compound	method	remark	result
cyclo[C(CHCH)CCHCHCHCH]_ads → cyclo[C(CCH)CCHCHCHCH]_ads + H_ads at the ruthenium (10-15) surface	harmonic transition-state theory on r2SCAN+rVV10//rev-vdW-DF2	the same calculation in rev-vdW-DF2 missed its lab check on barriers	log10 of the forward rate constant in s⁻¹ (200 °C) 11.4; log10 of the forward rate constant in s⁻¹ (300 °C) 11.7; log10 of the forward rate constant in s⁻¹ (400 °C) 12.0; log10 of the backward rate constant in s⁻¹ (300 °C, per site at unit coverages) 6.9
the reaction Mo(PF2)2(PF3)3* → Mo(PF2)2(PF3)2* + PF3* on Mo(110)	harmonic transition-state theory on optB88-vdW//rev-vdW-DF2	the same calculation in rev-vdW-DF2 missed its lab check on barriers; a bond is so stretched that an adsorbate may be little more than its pieces; the barrier may be too low, as DFT didn't follow the whole path	log10 of the forward rate constant in s⁻¹ (200 °C) 10.4; log10 of the forward rate constant in s⁻¹ (300 °C) 10.8; log10 of the forward rate constant in s⁻¹ (400 °C) 11.1